First-principles data

indium gallium zinc oxide [R3m], Sb incorporated on the Ga sublattice, ordered structure, neutral charge state
functional: PBEsol
remark: its small supercell probably lowers the symmetry
Sb-O bond length (2 nearest O atoms): 2.07 angstrom
Sb–O stretching force constant for the 2 nearest O neighbors: 9.1 eV/Å²
3rd shortest Sb–O interatomic distance: 2.09 angstrom
spring constant for stretching between antimony and the 3rd closest oxygen atom: 8.4 eV/Å²
distance between Sb and its 4th closest O neighbour: 2.11 angstrom
spring constant along the line from antimony to the 4th closest oxygen atom: 4.9 eV/Å²